Simulation summary

| compound | case | functional | remark | smallest-magnitude principal value of the ¹⁷⁷Hf hyperfine tensor [MHz] | intermediate-magnitude principal value of the ¹⁷⁷Hf hyperfine tensor [MHz] | principal component of A(¹⁷⁷Hf) with the largest absolute value [MHz] |
|---|---|---|---|---|---|---|
| m-HfO2 | H_i–H_i complex, charge +1, spin 1/2, about C1 symmetry, nucleus: Hf with 7 O at 2.05 to 2.24 Å, 3.33 Å from the atom with the most spin | HSE06 | hardly checked against measurements for such a metal; this charge is never the stable one; the orbital term is left out, and may be large; the isotropic part lacks core polarization | 14.9 | 17.4 | 17.6 |